First-principles data

| Compound | Symmetry | Theory | Magnetic moment [μB/atom] |
|---|---|---|---|
| VMn₆SbO₁₂ | C2/m | r²SCAN | 1.3 |